Simulation summary

Within LAK on r²SCAN geometries, a Zn atom (bonded to 4 O; 3.71 Å from the defect) at interstitial H (charge -1; as a hydroxyl; nearest metals Ga at 2.2 Å, Zn at 2.3 Å, Ga at 2.7 Å, Ga at 2.7 Å and In at 3.0 Å) in glassy InGaZnO₄ (remark: such values missed their lab check; a learned potential made the glass; metals trap two of the electrons, and in HSE06 such forms are almost never as stable as charge +1) is found to have a ⁶⁷Zn quadrupole coupling constant (C_Q) of -25.8 MHz.